Computed values

(110)-oriented tetragonal ordered In0.75Ga0.25Sb surface (I-42m), top layer InGaSb2, then Sb, from the bulk band edges / r²SCAN+rVV10 / ionisation energy 4.7 eV
(001)-oriented tetragonal BeCdSn2P4 surface (I-4), top layer a half layer of P, then CdSn, from the bulk band edges / DFT (r2SCAN) / ionisation energy 5.4 eV
(001)-oriented orthorhombic osmium tetrabromide surface (Pbca), top layer 2 Br, then Os, from the bulk band edges / hybrid DFT (HSE06) / ionisation energy 6.8 eV
(110)-oriented tetragonal MgBeSe2 surface (I-42d), top layer Se, then MgBe, from the bulk band edges / DFT (r2SCAN) / ionisation energy 6.2 eV
(100)-oriented tetragonal ordered SnTe0.2Se0.8 surface (I4), top layer Se, then Sn, from the bulk band edges / hybrid DFT (HSE06) / ionisation energy 4.4 eV
(101)-oriented tetragonal CH5B9Br5Cs surface (P4/nmm), top layer H, then H, from the bulk band edges / r²SCAN+rVV10 / ionisation energy 6.4 eV
SrIn2O4 (Pnma), (101) surface, ending in O (out of InO) over O, In (out of InO) and Sr, from the bulk band edges / DFT (r2SCAN) / ionisation energy 6.9 eV
(100)-oriented orthorhombic ordered Cd0.75Zn0.25O surface (Pmn2_1), top layer O, then 2 Cd, from the bulk band edges / DFT (r2SCAN) / ionisation energy 5.7 eV
YZnAsO (P4/nmm), (101) surface, ending in Y over ZnO, from the bulk band edges / DFT (r2SCAN) / ionisation energy 3.1 eV
(101)-oriented orthorhombic AgPtGaO4 surface (Imma), top layer a half layer of Ga, then Ag, from the bulk band edges / hybrid DFT (HSE06) / ionisation energy 5.7 eV
La3SnO6 (R-3), (0001) surface, ending in half a plane of Sn over 3 O, from the bulk band edges / DFT (r2SCAN) / ionisation energy 4.0 eV
(11-1)-oriented monoclinic GdCu2O4 surface (C2/c), top layer O, then O and 3 Cu, from the bulk band edges / DFT (r2SCAN) / ionisation energy 6.8 eV
(110)-oriented orthorhombic Gd3AlO6 surface (Cmc2_1), top layer O, then Gd, O and Al, from the bulk band edges / hybrid DFT (HSE06) / ionisation energy 6.0 eV
(001)-oriented tetragonal Ba2OTe surface (P4/nmm), top layer Ba, then Te, from the bulk band edges / r²SCAN+rVV10 / ionisation energy 4.2 eV
(101)-oriented marcasite iron disulfide surface (Pnnm), top layer S, then Fe, from the bulk band edges / hybrid DFT (HSE06) / ionisation energy 5.6 eV
BiAl2S4 (P4/nnc), (110) surface, ending in half a plane of Bi over S, from the bulk band edges / hybrid DFT (HSE06) / ionisation energy 5.9 eV